Computed values

Mn7CuO8 (P4/mmm); DFT-PBEsol (remark: not the ground state); cell volume per atom 10 Å³ per atom
Ni5Si (Cmmm), -0.8% biaxial strain in the (001) plane; DFT (r2SCAN); electronic DOS in a window of about ±0.2 eV centered on the Fermi energy 0.826 states/eV per atom; spin polarization near the Fermi level -51.74 %; largest local magnetic moment (spin contribution) 0.391 μB
Pb5STe4 (R-3m); DFT (r2SCAN); strong-absorption onset (α = 10 μm⁻¹) 1.618 eV; optical reflectance for 589 nm light 61.15 %; 589 nm refractive index 6.630; imaginary part of the refractive index at 589 nm 3.168; 193 nm refractive index 1.277; imaginary part of the refractive index at 193 nm 1.262
Hf2FeMg (P4/mmm); PET-OMat-S (machine-learned potential); elastic stiffness c11 160.8 GPa; elastic stiffness c12 36.11 GPa; elastic stiffness c13 59.59 GPa; elastic stiffness c33 91.47 GPa; elastic stiffness c44 33.52 GPa
Sr2Rh2Ni (Immm); DFT (LDA); electronic DOS in a window of about ±0.2 eV centered on the Fermi energy 1.019 states/eV per atom
PbVF6 (R-3m); DFT (r2SCAN); net spin moment 0.1 μB/atom
ZrPdGe (P63mc); hybrid DFT (HSE06); enthalpy of formation -1.0 eV/atom
Sc2NbB6 (P6/mmm), +5.4% shear strain between [11-20] and [1-100]; SCAN+rVV10; electronic DOS in a window of about ±0.2 eV centered on the Fermi energy 0.177 states/eV per atom; elastic strain energy 23.14 meV atom⁻¹; shear stress τ 14.51 GPa
Tl2WBr6 (Fm-3m); BEEF-vdW; electronic DOS in a window of about ±0.2 eV centered on the Fermi energy 1.331 states/eV per atom
MgZn2HgSe4 (Fmm2); hybrid DFT (HSE06); cell volume per atom 25 Å³ per atom
Sb2PTe3 (Cm); HSE06+D3(BJ); calculated energy gap 0.0 eV
Ba2Ni3O5 (Cmmm); DFT-PBEsol; enthalpy of formation -1.6 eV/atom